HSE run on Ag3Cu3O2 [No. 1] finished: formation energy = -0.1 eV/atom
AM05 run on LiRbTe [No. 187] finished: formation energy = -1.0 eV/atom